Simulation summary

HfPtPd2, (100) film, about 10 Å thick ({110} on the underlying tetragonal axes)
functional: vdW-DF3-opt1
work function φ: 4.55 eV

tetragonal tantalum diboride (TaB2) (#141), (100)-oriented surface, 7.9 Å thick
functional: BEEF-vdW
work function φ: 5.26 eV
expt.: TaB2 (P6/mmm): work function 4.06 eV (extrapolated to 0 K from linear high-temperature dependence)

D019 Ir3W, (0001)-oriented surface, 6.6 Å thick
functional: PBEsol
work function φ: 5.49 eV

tetragonal Al3CuNi2 (#123), (110)-oriented surface, 8.2 Å thick
functional: r2SCAN
work function φ: 4.78 eV

rhombohedral Al3Cu3Ag (#160), (11-20)-oriented surface, 6.9 Å thick
functional: r²SCAN+SOC
work function φ: 4.21 eV

tetragonal Cu2Ag (#139), (101)-oriented surface, 10.6 Å thick
functional: PBEsol
work function φ: 4.54 eV

tetragonal SnAgBa (#129), (100)-oriented surface, 7.3 Å thick
functional: PBEsol+SOC
work function φ: 2.93 eV

CuBaGe3, thin (100)-oriented layer, thickness ≈ 9 Å, indices referred to the ordered cell, Pt substituted for the outermost Cu
functional: PBEsol
work function φ: 3.78 eV

tetragonal HfSc2Mg (#123), (110)-oriented surface, 4.5 Å thick
functional: HSE06
work function φ: 3.33 eV

tetragonal ZnRh2Ir (#139), (100)-oriented surface, 7.6 Å thick
functional: optPBE-vdW
work function φ: 5.20 eV

Nb2Se3, sheet
functional: HSE06
remark: doubtful
work function φ: 5.31 eV

hexagonal GaNi3Te2 (#194), free-standing 2D crystal, 4 layers thick
functional: HSE06+D3(BJ)
work function φ: 4.52 eV

orthorhombic SnAg5 (#65), (100)-oriented surface, 8.4 Å thick
functional: r²SCAN+D3(BJ)
work function φ: 4.25 eV

tetragonal Al4Zn4Mg5 (#87), (101)-oriented surface, 3.8 Å thick
functional: PBEsol+D3(BJ)
work function φ: 3.76 eV

PtV2Te6, sheet
functional: r²SCAN+D3(BJ)
work function φ: 5.07 eV

orthorhombic VTaSi (#62), (001)-oriented surface, 11.8 Å thick
functional: r²SCAN+SOC
work function φ: 4.40 eV